Calculated properties

r²SCAN+rVV10 gives magnesium neptunium chloride (MgNpCl₆) (R3̄) a hole effective density of states (Nv) at 300 K of 1.5e+21 per cm³, a valence-band separation E_v1 − E_v2 within the VBM spin channel of 0.00 eV and an energy separation between the spin-up and spin-down valence-band maxima of 0.90 eV. r²SCAN gives yttrium iron aluminum boride (YFe₂Al₂B) (P4/mmm) an unscreened Drude plasma energy of 2.49 eV, a lowest plasmon frequency of 16.12 eV, a solar absorptance at zero transmittance of 50 %, a light transmittance τ_v of a 10 nm layer of 35 % and an average interband contribution to Im(ε) in the 800–2500 nm range of 33. HSE06 predicts that C₆H₁₂O₆ (P2₁) has a computed E_g^dir of 7.47 eV and a computed band-gap energy (incl. SOC) of 7.33 eV. r²SCAN+rVV10 gives Ba₅Ge₂Te₂ (Cmce) a VB1–VB2 splitting of 0.00 eV.